Calculations on the complex formation equilibrium [Sc(H<sub>2</sub>O)<sub>7</sub>]³⁺ + C<sub>2</sub>O<sub>4</sub>²⁻ ⇄ [Sc(C<sub>2</sub>O<sub>4</sub>)(H<sub>2</sub>O)<sub>5</sub>]⁺ + 2 H<sub>2</sub>O in aqueous medium (ligand, in any protonation state: oxalate) with PBE0-D3(BJ)/SMD//B3LYP-D4 with no outer waters (remark: the same calculation in ωB97M-V/SMD missed its lab check; the method's mean absolute error on like measurements is 8.8 log units) yield a log₁₀ K<sub>bind</sub> (25 °C) of 21.9.
Calculations on the reaction [La(H<sub>2</sub>O)<sub>9</sub>]³⁺ + C<sub>2</sub>H<sub>4</sub>NO<sub>2</sub>⁻ ⇌ [La(C<sub>2</sub>H<sub>4</sub>NO<sub>2</sub>)(H<sub>2</sub>O)<sub>8</sub>]²⁺ + H<sub>2</sub>O in aqueous solution (ligand, in any protonation state: glycinate) with PBE0-D3(BJ)/SMD//B3LYP-D4 with 12 explicit outer waters (remark: the same calculation in ωB97M-V/SMD missed its lab check; the method's mean absolute error on like measurements is 2.2 log units) yield a log₁₀ K<sub>bind</sub> (25 °C) of 3.0.